InAuNI [C2] by PET-MAD-S 1.6 (machine-learned potential) -> volume per atom 24.4 Å^3/atom
WNa₂O₄ [Fd3̄m], neutral vacant W site, 56-site supercell by DFT (PBEsol) -> cell spin magnetic moment 6 μ_B, largest local spin magnetic moment μ_spin 1.317 μ_B